Calculated properties

When the isolated neutral Rb–Ba diatomic system (lowest electronic state found) is calculated with scalar-relativistic r2SCAN, the energy gap between the two lowest electronic configurations found at 2 Å is 0.06 eV, the energy gap between the two lowest electronic configurations found at 2.2 Å is 0.18 eV, the energy gap between the two lowest electronic configurations found at 2.4 Å is 0.39 eV, the energy gap between the two lowest electronic configurations found at 2.6 Å is 0.30 eV, the energy gap between the two lowest electronic configurations found at 2.8 Å is 0.22 eV and the energy gap between the two lowest electronic configurations found at 3 Å is 0.22 eV.